Cl(O) (site 2 of 3) in BaCaHf2O6 (Imm2) (1/18 substitution) was studied in r2SCAN meta-GGA (remark: doubtful), where its ΔE_sub equals 5.09 eV.
Within HSE06 hybrid DFT, Cu(Mg) in MgGeP2 (I-42d) (1/10 substitution) (remark: doubtful: it includes the strain energy of another functional's geometry) is found to have a ΔE_sub of 2.03 eV.
Within DFT (PBEsol), H substituting for O (5-fold site) in Ba3V2O8 (R-3m) (1 in 16) is found to have a ΔE_sub of 4.88 eV.
Ir substituting for Ta in B-Ta2O5 (C2/c) (1 in 8) was studied in r²SCAN+D3(BJ)-ATM, where its ΔE_sub equals 9.03 eV.
Within r2SCAN meta-GGA, Cd(Ga) in Mg2Rh5GaB2 (P4/mbm) (1/4 substitution) is found to have a ΔE_sub of 1.84 eV.
Within LAK, Al(In) in SrPt4In (F-43m) (1/4 substitution) (remark: doubtful: it includes the strain energy of another functional's geometry) is found to have a ΔE_sub of 0.35 eV.
Mg(Si) in orthorhombic SiSe2 (1/12 substitution) was studied in HSE06+D3(BJ) (remark: doubtful: it includes the strain energy of another functional's geometry), where its ΔE_sub equals 1.40 eV.
Within PET-OMAD-S (machine-learned potential), Zn substituting for Al (site 1 of 3) in Y2Au3Al4Sn (C222) (1 in 12) is found to have a ΔE_sub of 0.59 eV.
Within r²SCAN+rVV10+SOC, Te substituting for Se (site 7 of 7) in Hf3ZrSSe7 (P3m1) (1 in 21) (remark: doubtful: it includes the strain energy of another functional's geometry) is found to have a ΔE_sub of 0.93 eV.
P(Te) in a sheet of GeTiTe3 (1/24 substitution) was studied in DFT-LDA (remark: doubtful: it includes the strain energy of another functional's geometry), where its ΔE_sub equals -0.39 eV.
Sn(Pb) in PbClBr (Pnma) (1/8 substitution) was studied in DFT-LDA (remark: doubtful: it includes the strain energy of another functional's geometry), where its ΔE_sub equals 0.52 eV.
Ga substituting for Sn in MgTl2SnTe4 (I-42m) (1 in 4) was studied in rev-vdW-DF2 (remark: doubtful: it includes the strain energy of another functional's geometry), where its ΔE_sub equals 0.16 eV.
Co substituting for Ir in LaIrAl2 (R3m) (1 in 16) was studied in HSE06 hybrid DFT, where its ΔE_sub equals 2.35 eV.
B substituting for Si in Cu2ZnSiSe2Te2 (C2) (1 in 4) was studied in DFT-LDA (remark: doubtful: it includes the strain energy of another functional's geometry), where its ΔE_sub equals 0.96 eV.
Ru(Ti) in Pb2TiNbO6 (P4/mmm) (1/4 substitution) was studied in r²SCAN+SOC (remark: doubtful: it includes the strain energy of another functional's geometry), where its ΔE_sub equals 5.22 eV.
Within mBEEF, Te(Bi) (site 2 of 2) in RbKSn2Bi2 (P3m1) (1/8 substitution) (remark: doubtful: it includes the strain energy of another functional's geometry) is found to have a ΔE_sub of -0.25 eV.